Compound & System & Theory & Remark & Initial-state In 1s core-level binding energy shift relative to the In average in the defect-free film [eV] & Initial-state In 1s core-level shift (CLS) from the same atom's binding energy in the pristine structure [eV] \\
\hline
amorphous In2O3 & In atom (bonded to 5 O; 3.51 Å from the defect) at interstitial H (charge -1; as H on metal; nearest metals In at 1.9 Å, In at 2.1 Å, In at 2.9 Å, In at 3.3 Å and In at 3.4 Å) & DFT (r2SCAN) & not checked against measurements; a learned potential made the glass; usually not the lowest form at this charge; without the cell's charged background, about 0.2 eV higher per unit of positive charge; with the core hole its sign may differ & -0.08 & 0.01 \\
indium zinc oxide (amorphous, 5 In per 1 Zn) & In atom (bonded to 6 O; 3.58 Å from the defect) at an O vacancy (charge 0; the missing O was bonded to 3 In; nearest metals In at 1.8 Å, In at 1.9 Å, In at 2.2 Å, Zn at 3.4 Å and Zn at 3.5 Å) & DFT (r2SCAN) & not checked against measurements; a learned potential made the glass; it may ionize in a larger cell; includes a lasting rearrangement of the glass; with the core hole its sign may differ & -0.01 & -0.12 \\
indium gallium oxide (amorphous, 1 In per 1 Ga) & In atom (bonded to 5 O; 3.03 Å from the defect) at an O vacancy holding one H (charge +1; as H on metal; the missing O was bonded to 3 In and 1 Ga; nearest metals In at 2.5 Å, In at 2.5 Å, In at 2.7 Å, Ga at 2.7 Å and In at 3.0 Å) & DFT (r2SCAN) & not checked against measurements; a learned potential made the glass; includes a lasting rearrangement of the glass; without the cell's charged background, about 0.2 eV higher per unit of positive charge; with the core hole its sign may differ & -0.40 & -0.27 \\
amorphous In-Zn oxide (In:Zn = 2:1) & In atom (neighbours O at 2.16, 2.23, 2.23, 2.27 and 2.31 Å; H at 1.86 Å; nearest metal Zn at 3.19 Å; 1.86 Å from the defect) at an O vacancy holding two H (charge +2; as one H on metal and a hydroxyl; the missing O was bonded to 2 In and 2 Zn; nearest metals Zn at 2.2 Å, In at 2.2 Å, Zn at 2.3 Å, In at 2.6 Å and In at 2.9 Å) & DFT (r2SCAN) & not checked against measurements; a learned potential made the glass; includes a lasting rearrangement of the glass; without the cell's charged background, about 0.2 eV higher per unit of positive charge; with the core hole its sign may differ & 0.09 & -0.02 \\
indium gallium oxide (amorphous, 2 In per 1 Ga) & In atom (bonded to 6 O; 3.82 Å from the defect) at an O vacancy holding two H (charge +2; as one H on metal and a hydroxyl; the missing O was bonded to 2 In and 2 Ga; nearest metals Ga at 1.8 Å, Ga at 1.9 Å, In at 2.7 Å, In at 3.2 Å and Ga at 3.5 Å) & DFT (r2SCAN) & not checked against measurements; a learned potential made the glass; includes a lasting rearrangement of the glass; without the cell's charged background, about 0.2 eV higher per unit of positive charge; with the core hole its sign may differ & 0.12 & 0.34 \\
indium zinc oxide (amorphous, 1 In per 1 Zn) & In atom (bonded to 6 O; 4.00 Å from the defect) at an O vacancy holding one H (charge -1; as H on metal; the missing O was bonded to 1 In and 2 Zn; nearest metals Zn at 1.7 Å, Zn at 1.9 Å, In at 2.1 Å, Zn at 3.3 Å and Zn at 3.5 Å) & DFT (r2SCAN) & not checked against measurements; a learned potential made the glass; it may ionize in a larger cell; metals trap two of the electrons, and in HSE06 such forms are almost never as stable as charge +1; without the cell's charged background, about 0.2 eV higher per unit of positive charge; with the core hole its sign may differ & -0.37 & 0.05 \\
amorphous In-Ga oxide (In:Ga = 3:1) & In atom (with a share of the trapped electrons; neighbours O at 2.07, 2.10, 2.11 and 2.54 Å; nearest metal Ga at 2.67 Å; 1.87 Å from the defect) at an O vacancy holding one H (charge -1; as H on metal; the missing O was bonded to 3 In and 1 Ga; nearest metals Ga at 1.7 Å, In at 1.9 Å, In at 2.4 Å, In at 2.5 Å and In at 3.6 Å) & DFT (r2SCAN) & not checked against measurements; a learned potential made the glass; it may ionize in a larger cell; metals trap two of the electrons, and in HSE06 such forms are almost never as stable as charge +1; without the cell's charged background, about 0.2 eV higher per unit of positive charge; with the core hole its sign may differ & 0.05 & 0.11 \\
amorphous In-Ga-Zn-O (In:Ga:Zn = 2:1:3) & In atom (bonded to 5 O; to 6 O without the defect; 3.04 Å from the defect) at interstitial H (charge -1; as H on metal; nearest metals Zn at 1.7 Å, Zn at 1.7 Å, Zn at 2.5 Å, Zn at 2.7 Å and In at 3.0 Å) & DFT (r2SCAN) & not checked against measurements; a learned potential made the glass; usually not the lowest form at this charge; includes a lasting rearrangement of the glass; without the cell's charged background, about 0.2 eV higher per unit of positive charge; with the core hole its sign may differ & 0.47 & 0.35 \\
amorphous In-Ga-Zn-O (In:Ga:Zn = 4:1:1) & In atom (with a share of the trapped electrons; neighbours O at 2.06, 2.18 and 2.20 Å; nearest metal In at 2.79 Å; 2.01 Å from the defect) at an O vacancy (charge 0; the missing O was bonded to 4 In; nearest metals In at 2.0 Å, In at 2.1 Å, In at 2.5 Å, In at 2.7 Å and Ga at 3.4 Å) & DFT (r2SCAN) & not checked against measurements; a learned potential made the glass; with the core hole its sign may differ & 0.41 & 0.35 \\
amorphous In-Ga-Zn-O (In:Ga:Zn = 3:1:1) & In atom (bonded to 5 O; 3.33 Å from the defect) at an O vacancy holding two H (charge 0; as two H on metals; the missing O was bonded to 2 In and 1 Ga; nearest metals In at 1.8 Å, Ga at 2.0 Å, In at 2.9 Å, Zn at 3.1 Å and In at 3.3 Å) & DFT (r2SCAN) & not checked against measurements; a learned potential made the glass; includes a lasting rearrangement of the glass; with the core hole its sign may differ & 0.75 & 0.44 \\
amorphous In-Ga-Zn-O (In:Ga:Zn = 3:2:1) & In atom (neighbours O at 2.07, 2.11, 2.20, 2.23 and 2.36 Å; H at 1.79 Å; nearest metal Ga at 2.92 Å; 1.79 Å from the defect) at interstitial H (charge -1; as H on metal; nearest metals In at 1.8 Å, Ga at 2.0 Å, Zn at 2.0 Å, Ga at 2.8 Å and Ga at 3.1 Å) & DFT (r2SCAN) & not checked against measurements; a learned potential made the glass; usually not the lowest form at this charge; without the cell's charged background, about 0.2 eV higher per unit of positive charge; with the core hole its sign may differ & 0.14 & 0.17 \\
amorphous In-Ga-Zn-O (In:Ga:Zn = 3:1:2) & In atom (bonded to 6 O and 1 H; to 6 O without the defect; 2.07 Å from the defect) at an O vacancy holding two H (charge 0; as two H on metals; the missing O was bonded to 1 In and 2 Zn; nearest metals Zn at 2.0 Å, In at 2.0 Å, Zn at 2.3 Å, In at 3.2 Å and Ga at 3.5 Å) & DFT (r2SCAN) & not checked against measurements; a learned potential made the glass; with the core hole its sign may differ & 0.14 & 0.07 \\
amorphous In-Ga-Zn-O (In:Ga:Zn = 1:2:1) & In atom (bonded to 5 O; 3.96 Å from the defect) at an O vacancy with one H 3.9 Å away (charge -1; as H on metal; the missing O was bonded to 2 Ga and 1 Zn; the metals nearest to the vacant site are Ga at 1.3 Å, Ga at 2.1 Å, In at 2.1 Å, Ga at 3.3 Å and Ga at 3.4 Å) & DFT (r2SCAN) & not checked against measurements; a learned potential made the glass; metals trap two of the electrons, and in HSE06 such forms are almost never as stable as charge +1; without the cell's charged background, about 0.2 eV higher per unit of positive charge; with the core hole its sign may differ & 0.39 & 0.01 \\
amorphous In-Ga-Zn-O (In:Ga:Zn = 5:1:3) & In atom (bonded to 5 O; 3.89 Å from the defect) at an O vacancy with one H 2.5 Å away (charge -1; as H on metal; the missing O was bonded to 3 In and 1 Zn; the metals nearest to the vacant site are In at 1.6 Å, In at 1.8 Å, Zn at 2.7 Å, In at 2.7 Å and In at 3.3 Å) & DFT (r2SCAN) & not checked against measurements; a learned potential made the glass; metals trap two of the electrons, and in HSE06 such forms are almost never as stable as charge +1; without the cell's charged background, about 0.2 eV higher per unit of positive charge; with the core hole its sign may differ & 0.34 & -0.07 \\
amorphous In-Ga-Zn oxide (In:Ga:Zn = 2:3:1) & In atom (bonded to 5 O; 2.84 Å from the defect) at an O vacancy (charge 0; the missing O was bonded to 2 In, 1 Ga and 1 Zn; nearest metals In at 1.9 Å, Ga at 2.2 Å, Zn at 2.4 Å, In at 2.8 Å and Ga at 3.5 Å) & DFT (r2SCAN) & not checked against measurements; a learned potential made the glass; with the core hole its sign may differ & 0.64 & 0.40 \\
amorphous In-Ga-Zn-O (In:Ga:Zn = 5:1:6) & In atom (bonded to 5 O; 3.51 Å from the defect) at interstitial H (charge -1; as a hydroxyl; nearest metals Zn at 2.5 Å, Zn at 2.6 Å, Ga at 2.7 Å, In at 2.7 Å and In at 2.8 Å) & DFT (r2SCAN) & not checked against measurements; a learned potential made the glass; it may ionize in a larger cell; metals trap two of the electrons, and in HSE06 such forms are almost never as stable as charge +1; includes a lasting rearrangement of the glass; without the cell's charged background, about 0.2 eV higher per unit of positive charge; with the core hole its sign may differ & 0.12 & 0.15 \\
a-InGaZnO4 (cooling rate 3 K/ps) & In atom (bonded to 6 O; 3.37 Å from the defect) at interstitial H (charge +1; as a hydroxyl; nearest metals Ga at 2.5 Å, In at 2.7 Å, Ga at 2.9 Å, In at 3.1 Å and Zn at 3.1 Å) & DFT (r2SCAN) & not checked against measurements; a learned potential made the glass; without the cell's charged background, about 0.2 eV higher per unit of positive charge; with the core hole its sign may differ & -0.25 & 0.02 \\
amorphous In-Zn oxide (In:Zn = 1:2) & In atom (bonded to 6 O; 3.89 Å from the defect) at interstitial H (charge -1; as H on metal; nearest metals Zn at 1.6 Å, Zn at 1.7 Å, Zn at 3.2 Å, Zn at 3.2 Å and Zn at 3.2 Å) & DFT (r2SCAN) & not checked against measurements; a learned potential made the glass; usually not the lowest form at this charge; without the cell's charged background, about 0.2 eV higher per unit of positive charge; with the core hole its sign may differ & -0.25 & 0.02 \\